DFT results

| Compound | Symmetry | Case | Method | Electron affinity [eV] |
|---|---|---|---|---|
| HfTiO4 | C2/m | (100) surface, 15.1 Å film | DFT (PBEsol) | 3.83 |